Calculated properties

compound  system  method  remark  result
bare cubic TaN(100), distorted  surface Ta atom (bonded to 5 N, and to Cl of the adsorbate; 0.5 Å below the adsorbate-free surface's top heavy atom; one of 4 alike) beside reacted GeCl4 (split into Cl2Ge (on Ta) and 2 × Cl (on Ta)), coverage 0.65 per nm²  PBEsol ΔSCF on r2SCAN+rVV10 geometries  its lab check passed, but had no case like this; the thin slab distorts; the surface is metastable, as it has a lower form; the slab is probably too thin, so it may be 0.4 eV off; its calibration, in a metal, may not carry over; other products may be lower  Ta 4f7/2 BE (vs. E_F, one-point calibration to experiment) 23.88 eV
adsorbate-free Ta(110)  surface Ta atom (bonded to 10 Ta, and to O of the adsorbate; level with the adsorbate-free surface's top heavy atom; one of 2 alike) beside intact adsorbed HCOOH, θ = 0.81 nm⁻²  PBEsol ΔSCF on r2SCAN+rVV10 geometries  -  Ta 4f7/2 BE (vs. E_F, one-point calibration to experiment) 22.20 eV; E_B(Ta 4f7/2) − E_B(substrate Ta 4f7/2) 0.64 eV